Computed values

crystal, space group, case, theory, remark, result, expt.
La2ZrO2, I4/mmm, -, MS1, doubtful: it includes the strain energy of another functional's geometry, formation energy -1.88 eV per atom, -
LiCrS2 (lithium chromium sulfide), C2/m, at 1.5 GPa, GGA-PBEsol, -, largest spin moment on one atom 2.504 μB, "LiCrS2 (phase not stated) at ambient pressure: ordered moment = 2.26 μB (for Cr, 4.2 K)"
Cs2ZnGeSe4, P4/nbm, -, HSE06, -, calculated smallest direct gap 2.555 eV, -
V-Rh compound VRh, Cmmm, -1.5% uniaxial strain along [010], revTPSS, -, density of states within about 0.2 eV of the Fermi level 0.748 states/eV per atom; mean Fermi velocity 2.774 10⁵ m/s, -
SiO2, P6322, -0.8% uniaxial strain along [0001], HSE06, -, calculated band gap 7.31 eV, "unstrained SiO2 (amorphous, fused silica): band gap = 9.0 eV (298 K)"
MoW3Te8, Cc, -, rVV10, -, density of states within about 0.4 eV of the Fermi level 0.308 states/eV per atom; energy relative to the Pm order -0.305 meV/atom, -
La4AlGa3O12, P-1, -, rMS-RPBEl, -, calculated band gap 4.44 eV, -
8H-ZnS, -, -, LDA, -, mean electron effective mass 0.16 electron masses, ZnS (phase not stated): electron mass = 0.28 m_e (at Γ)
LaPtSbO6, P312, "-2.4% biaxial strain in the (10-10) plane, other dimensions held", HSE06, -, mean distance to the nearest neighbour 2.021 Å; shortest distance from Pt to its first shell of neighbours 1.986 Å; longest distance from Pt to its first shell of neighbours 1.992 Å, -
Li2RaGeSe4, I-42m, -, sX-LDA, -, volume 25.2 Å³ per atom, -
InAl7As7P, Cm, -, r²SCAN, -, hole mass (harmonic mean over directions) 0.307 m_e, -
Ir-Pt-Co-Al compound IrPtCo3Al5, P4mm, -, GGA-PBEsol, -, volume 12.3 Å³ per atom, -
C16H24Br4CuN2, C2, -, r²SCAN, doubtful: it includes the strain energy of another functional's geometry, formation energy -0.24 eV per atom, -
Co-Cu-In compound Co5CuIn6, Cmmm, -, GGA-PBEsol, -, bulk modulus 139 GPa, -
Ag2POF5, Imm2, on the lattice of Ag2AsOF5, HSE06, -, calculated band gap 3.72 eV, -
Cu4InGaAl2S8, Amm2, -1% uniaxial strain along [100], r²SCAN, -, "hole mass (harmonic mean over directions) 0.570 m_e; energy relative to the unstrained cell 0.647 meV/atom; uniaxial stress, positive in tension -1.019 GPa", -